DFT results

Compound & Space group & Case & Theory & Remark & Result \\
\hline
tetragonal NaS2 & I-42d, tetragonal & H_i defect & r²SCAN with HSE06 band edges & - & 300 K emission peak width (FWHM) for capture of a CBM electron by the 0 charge state 0.39 eV \\
Sr2YAg5S6 & C2/m & S vacancy, site 4i at 0.16 0 0.11 & r²SCAN with HSE06 band edges & - & no. of unpaired e⁻ (charge +2) 0.00; no. of unpaired e⁻ (charge 0) 0.00; no. of unpaired e⁻ (charge -1) 1 \\
B2 CoFe & Pm-3m, cubic & neutral V_Fe defect, Fe-rich conditions & r²SCAN & - & E_form 2.5 eV \\
cubic ordered In0.75Al0.25P & P-43m, cubic & - & r²SCAN & - & average volume per atom 24 Å3/atom \\
Cu2ZnSiTeS3 & Cm & self-trapped electron & r²SCAN & no self-trapped carrier was found & trapping energy E_trap 0.00 eV \\
CaFe2P2 & I4/mmm & (103) surface, ending in Fe over P & r²SCAN & - & surface energy per unit area 0.9 J m⁻² \\
Ba3Ti2O7 & Fmm2 & neutral Ba vacancy, site 8c at 0 0.18 0.0, Ba-rich & r²SCAN & - & unrelaxed formation energy E_f 9.67 eV; change in total magnetization 2 μB \\
monoclinic B6F2O11Sr3 & P21, monoclinic & F_i defect, defect formation energy minimized over growth conditions & r²SCAN with HSE06 band edges & - & ΔHf (EF = E_VBM + Eg/2) 0.38 eV \\
monoclinic Ni5Pt2 (001) surface & C2/m, monoclinic & terminated by Ni over Ni and Pt & r²SCAN & - & Δz of surface Ni (positive away from the slab center) -0.11 Å \\
orthorhombic ordered Ga0.2Al0.8P (010) surface & Imm2, orthorhombic & terminated by GaP over AlP, from the bulk band edges & r²SCAN & - & electron affinity 4.0 eV \\
tetragonal Ni6Si6Y (101) surface & P-4b2, tetragonal & terminated by 2 Y over Ni3Si3 & r²SCAN & - & electron work function 3.7 eV \\
NiSe5 & Cmmm & - & r²SCAN+rVV10 & - & E_exf 22.3 meV/Å^2; energy per atom required to isolate a layer from the bulk 71 meV atom⁻¹; E_exf (lower-energy stacking) 24.0 meV/Å^2; density of states D(EF) of the free-standing layer 0.26 per eV per atom; monolayer work function 4.85 eV \\
Tl2Fe3S4 & Ibam & (101) surface, ending in S over S, from the bulk band edges & r²SCAN & - & electron affinity 3.9 eV \\
6H-Ba3Cr2MoO9 (11-20) surface & - & terminated by 2 O over O, from the bulk band edges & HSE06 & - & VBM depth below vacuum 6.1 eV \\
tetragonal F4Sn (001) surface & I4/mmm, tetragonal & terminated by half a plane of F over SnF2 & r²SCAN+rVV10 & - & Δz of surface F (positive away from the slab center) -0.02 Å \\
diamond-cubic C & - & migration of the zinc interstitial, doubly positive & HSE06 & - & migration barrier in all three dimensions 0.86 eV \\
monoclinic Bi2O5Sr2 & P21/m, monoclinic & Sr_Bi defect, on the 2e position, fractional coordinates 0.62, 0.25, 0.04 & r²SCAN with HSE06 band edges & - & 300 K emission peak width (FWHM) for capture of a CBM electron by the 0 charge state 0.52 eV \\
tetragonal BaFPZn & P4/nmm, tetragonal & V_P defect, defect formation energy minimized over growth conditions & r²SCAN with HSE06 band edges & further charges may be stable & formation energy (charge +3, Fermi level at VBM) 0.55 eV; formation energy (charge +2, Fermi level at VBM) 0.30 eV; formation energy (charge +1, Fermi level at VBM) 0.13 eV; formation energy (charge 0, Fermi level at VBM) 1.34 eV \\
LaSF & P4/nmm & (001) surface, ending in S over La, from the bulk band edges & HSE06 & - & electron affinity 4.6 eV \\
chalcopyrite ZnSnP2 & I-42d & interstitial H & r²SCAN with HSE06 band edges & - & charge-state transition level (+1/-1) referenced to the VBM 1.14 eV; charge-state transition level (+1/-1) under the CBM 0.54 eV \\
triclinic Bi6CaO20V4 & P-1, triclinic & Pm_Ca defect & HSE06 & further charges may be stable; 4f levels left out & charge-state transition level (+1/0) referenced to the VBM 3.01 eV; charge-state transition level (+1/0) under the CBM 0.97 eV \\
orthorhombic Na2PtSe2 & Cmc21, orthorhombic & N_Se defect, site 4a: 0 0.05 0.26 & r²SCAN with HSE06 band edges & - & no. of unpaired e⁻ (charge +1) 0.00; no. of unpaired e⁻ (charge 0) 1; no. of unpaired e⁻ (charge -1) 0.00 \\
monoclinic ordered Hf0.5Zr0.5O2 & Pc, monoclinic & V_O-La_Zr associate, atomically ordered alloy & r²SCAN & - & metastable charge-state transition level (-1/-2) referenced to the VBM 4.39 eV; metastable charge-state transition level (-2/-3) referenced to the VBM 4.38 eV \\
cubic AlN4Ti3 (210) surface & Pm-3m, cubic & terminated by AlTiN2 over Ti2N2 and, on the other side, terminated by Ti2N2 over AlTiN2 & r²SCAN & - & mean surface energy γ 2.16 J m⁻²; half the trace of the mean surface stress tensor (tensile positive) 1.7 N/m \\